Simulation summary

[PBE0-D3(BJ) on r2SCAN+rVV10 geometries] OSG (SiCOH) with two methyl groups per three Si atoms (modeled as Si27C18O45H54), one N2 molecule, at the limiting aperture of a single model cell, centered 2.03 Å from the closest atom of the undeformed glass, with a nearest contact of 2.57 Å from diffusant N to network H (remark: not checked against measurements; the glass is a bond-switching model; what the saddle joins is unconfirmed; one of the path's saddles is unconfirmed, so the barrier may be too low; the top is approximate, as no saddle converged): permeation barrier (highest point on the lowest-barrier path through the glass, relative to the free gas) = 0.03 eV, E_TS − E_min for diffusion (TS: highest point of the easiest path through the glass, min: lowest-energy site) = 0.25 eV
[DFT-LDA] anatase-based superlattice with TiO2 and SnO2 layers parallel to the (001) plane, 1/1 cation-layer repeat, stress σ = 0, SG I-4m2, ideal anatase axes, a ≤ b (remark: not checked against measurements): cell parameter a = 3.811 Å, unit-cell edge length b = 3.811 Å, length of lattice vector c = 10.208 Å, V/f.u. = 37.06 Å3
[rev-vdW-DF2] CH3CH2C on (010)-oriented NiSi with a mixed Ni/Si terminating layer (crystal axes chosen so that b < a < c): q_Bader(ads) = -1.45 e, work function change upon adsorption at one adsorbate per 1.16 nm² = -0.27 eV, upper end of the adsorbate's harmonic vibrational spectrum = 3008 1/cm
[transition-state theory on optB88-vdW//r2SCAN+rVV10] methylated a-SiO2 (SiOCH model) with 2.8 Si-CH3 and 1.4 OH per nm², reaction OH* + PhPO3H2 → C6H6O3P* + H2O (PhPO3H2 = phenylphosphonic acid), 1.45 nm² supercell, gas pressure 10 Pa (remark: r2SCAN+rVV10 missed its lab check on sticking probabilities; one patch of a glass that a learned potential made; the slab may have a lower form): Arrhenius activation energy for reaction from the adsorbed state (250 °C) = 1.98 eV, log10 of the surface reaction rate constant relative to the adsorbed state, k in s⁻¹, T = 250 °C = -5.9, log10 of the reactive sticking probability at 250 °C = -10.3